Relaxed structures from a DFT study of a free-standing 1.04 nm diameter [110] nanowire of W (Im-3m); 24 atoms per repeat

They can include metastable forms, forms that only their symmetry keeps from distorting, and reference structures, such as a clean host or a free molecule. Many lattices were held, and may come from another functional.

A wire (24 W atoms, spin-polarized), relaxed in r2SCAN:
24
Lattice="4.487 0 0 0 20.8 0 0 -10.4 18.0133" pbc="T F F"
W 0 3.711 5.691
W 2.244 5.2 5.69
W 0 6.689 5.691
W 2.244 2.29 5.859
W 2.244 8.11 5.859
W 0 2.047 7.83
W 0 5.2 7.84
W 0 8.353 7.83
W 2.244 3.626 7.903
W 2.244 6.774 7.903
W 2.244 0.566 8.209
W 2.244 9.834 8.209
W 0 0.567 9.804
W 0 9.833 9.804
W 0 3.626 10.111
W 0 6.774 10.111
W 2.244 2.048 10.183
W 2.244 5.2 10.174
W 2.244 8.352 10.184
W 0 2.29 12.155
W 0 8.11 12.155
W 2.244 3.711 12.322
W 0 5.2 12.322
W 2.244 6.689 12.322
